First-principles data

A Ga atom (neighbours O at 1.83, 1.84 and 1.87 Å; H at 1.98 Å; nearest metal Ga at 2.92 Å; 1.98 Å from the defect) with the most spin in its sphere at an O vacancy holding two H (charge +1; as H2; the missing O was bonded to 3 Ga; nearest metals Ga at 1.8 Å, Ga at 2.2 Å, Ga at 2.3 Å, Ga at 3.3 Å and In at 3.4 Å) in amorphous indium-gallium oxide (1:1 In:Ga) was studied in HSE06 on r2SCAN geometries (remark: a learned potential made the glass; it may ionize in a larger cell; this form is never the stable one in HSE06), where its s-orbital spin population in the atom's PAW sphere equals 0.066 electrons, its on-site p spin magnetisation within the PAW radius equals 0.076 electrons and its atomic d spin population ρd within the PAW radius equals 0.011 electrons.
Within r2SCAN+rVV10//rev-vdW-DF2, TiF₄ on the Si-terminated C49-TiSi₂(021) surface (a < c < b) (remark: the same calculation in rev-vdW-DF2 missed its lab check on binding energies) is found to have a G_ads (harmonic), 10 Pa, 200 °C of 0.74 eV, a G_ads (harmonic), 10 Pa, 300 °C of 0.95 eV and a G_ads (harmonic), 10 Pa, 400 °C of 1.16 eV.
Within rev-vdW-DF2, a 5-layer stack of WSe2 in AbA BcB CaC AbA BaB stacking (sites lettered from the bottom, anions in capitals) (remark: not checked against measurements) is found to have a vdW gap d_vdW between layers 1 and 2 from the bottom (atomic plane to atomic plane) of 3.185 Å, a vdW gap d_vdW between layers 2 and 3 from the bottom (atomic plane to atomic plane) of 3.185 Å, a vdW gap d_vdW between layers 3 and 4 from the bottom (atomic plane to atomic plane) of 3.185 Å and a vdW gap d_vdW between layers 4 and 5 from the bottom (atomic plane to atomic plane) of 3.176 Å.
Within HSE06 on r2SCAN geometries, an In atom (bonded to 6 O; to 4 O without the defect; 2.75 Å from the defect) at interstitial H (charge -1; as a hydroxyl; nearest metals In at 2.6 Å, In at 2.6 Å, In at 2.8 Å, In at 2.9 Å and In at 3.0 Å) in amorphous In₂O₃ (a-In₂O₃) (remark: such values missed their lab check, which had only other elements; a learned potential made the glass; it may ionize in a larger cell; metals trap two of the electrons, and in HSE06 such forms are almost never as stable as charge +1; includes a lasting rearrangement of the glass) is found to have a ¹¹⁵In C_Q of -203 MHz.